a single Rh atom adsorbed on monolayer 1T-SnS₂ was studied in HSE06//r2SCAN+rVV10 (remark: the same calculation in r2SCAN+rVV10 missed its lab check on barriers), where its adatom migration barrier for hopping in the most favourable direction equals 1.651 eV.
Within r2SCAN on r2SCAN+rVV10 geometries, a surface N atom (bonded to 3 Al, and to Cl of the adsorbate; level with the adsorbate-free surface's top heavy atom) beside reacted Cl2 (split into Cl (on Al) and Cl (on N)) on pristine AlN (10-10) facet (at a coverage of 1.08/nm²) (remark: other products may be lower; less sure, as electrons probably drifted into a level that the hole pulls down) is found to have a net Bader charge of the core-ionized nitrogen atom, core-hole charge included of -1.26 e.
Within DFT-r2SCAN, an O atom (bonded to 2 In and 1 Ga; 3.02 Å from the defect) at an O vacancy (charge 0; the missing O was bonded to 4 In; nearest metals In at 1.6 Å, In at 2.2 Å, In at 2.2 Å, In at 2.6 Å and In at 3.6 Å) in non-crystalline In-Ga oxide of metal composition In:Ga = 2:1 (remark: such values missed their lab check; a learned potential made the glass) is found to have a ¹⁷O C_Q of 4.25 MHz and a quadrupole asymmetry parameter η of 0.52.
Within CCSD(T)//ωB97X-D3(BJ), the gas-phase ion-pair formation e⁻ + SiCl(NMe2)2 → SiCl(NMe2)⁻ + NMe2⁺ (rearranged) + e⁻ (remark: not checked against measurements) is found to have a thermodynamic threshold (T = 0 K) of 7.48 eV.
gaseous Cu(acac)(PMe3) (name: (acetylacetonato)(trimethylphosphine)copper) was studied in ωB97M-V without VV10//ωB97X-D3(BJ), where its μ equals 3.75 D.
A surface Si atom (bonded to 3 O and F, and to N of the adsorbate; 1.5 Å below the adsorbate-free surface's top heavy atom) beside intact adsorbed Zr(NMe2)4 on fluorine-terminated (101) surface of α-cristobalite SiO₂ with 4.9 F atoms/nm² (at a coverage of 0.61/nm²) was studied in r2SCAN ΔSCF on r2SCAN+rVV10 geometries (remark: its lab check passed, but had no case like this; at best metastable, as a reacted form is lower), where its Si 2p3/2 BE (vs. E_vac of the adsorbate-free surface, one-point calibration to experiment) equals 109.35 eV, its Si 2p3/2 CLS relative to the substrate component equals -0.43 eV, its initial-state part of BE(Si 2p3/2) − BE(substrate Si 2p3/2) equals 0.06 eV and its final-state contribution to the Si 2p3/2 core-level shift relative to the substrate peak equals -0.49 eV.
AlMe2(OiPr) adsorbed on fluorinated anatase TiO2(101), with 5.2 terminal F and 5.2 bridging F per nm² (undissociated, 0.86 molecules/nm²) was studied in r2SCAN+rVV10, where its shortest bond from adsorbate O to surface Ti equals 1.96 Å, its shortest bond from adsorbate Al to surface F equals 1.81 Å, its largest adsorption-induced change in Al-O bond length equals 0.176 Å, its largest adsorption-induced change in C-O bond length equals 0.054 Å and its largest adsorption-induced change in C-H bond length equals -0.011 Å.
C on Hf's site near the interface of monoclinic HfO2(001) on amorphous SiO2 (0.4 Å into monoclinic HfO₂ from interface 2, site bonded to 7 O) was studied in DFT-HSE06 (remark: one site in one model), where its total spin magnetization in charge state +2 equals 0.00 Bohr magnetons, its nearest-neighbour distance of the C atom (C–O), q = +2 equals 1.260 Å and its IAO charge on the carbon atom (q = +2) equals 0.81 e.
Within r2SCAN-D4/SMD//B3LYP-D4, the aqueous oxidation of the Ge-Ge bond of Ge(OGeH3)2(GeH3)-GeH3 (a cluster model of germanium under its native oxide) by peracetic acid (stepwise oxidation mechanism, 3 additional explicit waters, etchant concentration 1 mol/L) (remark: this method missed its lab check; ωB97M-V's barriers for Ge and SiGe are far above those from measured etch rates) is found to have a ΔG‡ at 25 °C (maximum rise in G from the reactants or any prior minimum) of 58.6 kJ/mol and a log10 of the per-bond transition state theory rate in s⁻¹ at 25 °C in 1 M etchant of 2.5.
a shorted capacitor of tetragonal (P4mm) KNbO3 (001) between NbO2-ended SrNbO3(001) electrodes (17 cation planes thick, ending in KO, cubic perovskite SrNbO3 strained to fit the film, started as one domain, polarity named as it started) was studied in LDA on r2SCAN+rVV10 geometries (remark: the same calculation in HSE06 missed its lab check; the film split into two opposed domains, so its polarization and field are only means; sensitive to the k-mesh; carriers spilled into the film in r2SCAN+rVV10, so barriers and fields reflect a pinned band edge, not the interface; rough, as the potential in the film isn't linear), where its electron Schottky barrier height with polarization pointing away from the interface equals -0.49 eV, its Φn (P pointing toward the interface) equals -0.49 eV, its Φp (P pointing away from the interface) equals 1.98 eV and its hole SBH at the interface on the head side of the polarization vector equals 1.97 eV.
Within DFT-r2SCAN, Sn-doped AlP (F-43m, 6.25% of Al sites substituted, 1.5×10²¹ cm⁻³) (neutral dopants in a periodic supercell, undoped r2SCAN lattice parameters, without SOC) (remark: the same calculation in HSE06 missed its lab check) is found to have an electron optical effective mass of 0.495 m_e and an intraband plasma frequency of 2.06 eV.
Within PW6B95-D3(BJ)//ωB97X-D3(BJ), the gas-phase proton-transfer reaction WBr₄F + HF → WBr₃F₂ + HBr (remark: the same calculation in ωB97M-V missed its lab check on activation energies; strong spin-orbit coupling is left out) is found to have a 298 K activation enthalpy for the doublet channel measured from the separated-reactant asymptote of 10.3 kJ/mol.